Simulation summary

Within RPBE ΔSCF on r2SCAN+rVV10 geometries, a surface Ir atom (bonded to 9 Ir, and to F of the adsorbate; 1.2 Å below the adsorbate-free surface's top heavy atom; one of 2 alike) beside reacted XeF2 (split into Xe (on Ir) and 2 × F (on Ir)) on Ir(111), with a quarter layer of O in fcc hollows (2×2) (coverage 0.98 per nm²) (remark: its lab check passed, but had no case like this; other products may be lower) is found to have a core-level Ir 4f7/2 binding energy (from the Fermi level, calibrated to one measured line) of 60.83 eV and a core-level Ir 4f7/2 binding-energy shift (relative to the substrate's own line) of 0.02 eV.